ωB97X-D3(BJ) predicts that gaseous ZrFCl3⁺ (doublet, cation of: trichlorofluorozirconium) has a maximum Cl-Zr-F angle of 117 degrees.